Simulation summary

formula, system, functional, remark, result
"silicon-doped α-Ga2O3 (R-3c), 3.12% Ga-site substitution, 1.3×10²¹ cm⁻³", "periodic array of neutral dopants, at the undoped r2SCAN lattice, no spin-orbit coupling", TASK on r²SCAN geometries, not checked against measurements, Fermi level above the conduction band edge 1.201 eV
F-43m InSb containing 9.0×10²⁰ cm⁻³ of Te_Sb defects (6.25% of Sb sites), "periodic array of neutral dopants, at the undoped r2SCAN+rVV10 lattice, no spin-orbit coupling", DFT-r2SCAN, not checked against measurements; the sampled k-points may miss some valleys, Fermi level above the conduction band edge (undoped host with as many electrons in jellium) 1.076 eV
In2O3 (space group Ia-3) with 4.17% of the O atoms replaced by Br (1.9×10²¹ cm⁻³), "periodic array of neutral dopants, at the undoped r2SCAN lattice, no spin-orbit coupling", DFT-r2SCAN, not checked against measurements, Fermi level above the conduction band edge (undoped host with as many electrons in jellium) 1.702 eV
"α-Ga2O3 (R-3c) with 1.56 % of the Ga atoms substituted by Hf, i.e. 6.5×10²⁰ Hf per cm³", "periodic array of neutral dopants, at the undoped r2SCAN lattice, no spin-orbit coupling", TASK on r²SCAN geometries, not checked against measurements, Fermi level above the conduction band edge (undoped host with as many electrons in rigid bands) 0.822 eV; density of states at the Fermi level (undoped host with as many electrons in rigid bands) 1.4e+21 per eV per cm³
diamond (Fd-3m) with As on 1.56% of the C sites (2.8×10²¹ cm⁻³), "periodic array of neutral dopants, at the undoped r2SCAN lattice, no spin-orbit coupling", DFT-r2SCAN, not checked against measurements, Fermi level above the conduction band edge (undoped host with as many electrons in jellium) 0.421 eV